Simulation summary

Task: estimate the r2SCAN result for tetragonal Fe2MnPt9 in P4/mmm, tetragonal.
Answer: formation energy from the elements -0.37 eV per atom

Task: estimate the r2SCAN+rVV10 result for rhombohedral C12H24B2F8Na5NdO21 in R32, rhombohedral.
Answer: cell volume per atom 9.8 Å3/atom

Q: What does r2SCAN give for orthorhombic B8CeEu in Cmmm, orthorhombic?
A: The 5d-projected local density of states at the Fermi level per eV per cerium atom is 0.19, the 4f-projected local density of states at the Fermi level per eV per cerium atom is 1.47, the 5d-projected local density of states at the Fermi level per eV per europium atom is 0.21, the 4f-projected local density of states at the Fermi level per eV per europium atom is 0.57 and the 2p-projected local density of states at the Fermi level per eV per boron atom is 0.068.

Q: What does r2SCAN give for cubic MgO6PtSr2 in Fm-3m, cubic?
A: The per-atom electron population of the occupied Pt(5d) states is 7.0, the platinum 5d band centre (filled states only, Fermi level at zero) is -5.46 eV, the per-atom electron population of the occupied O(2p) states is 5.1 and the oxygen 2p band centre (filled states only, Fermi level at zero) is -2.59 eV.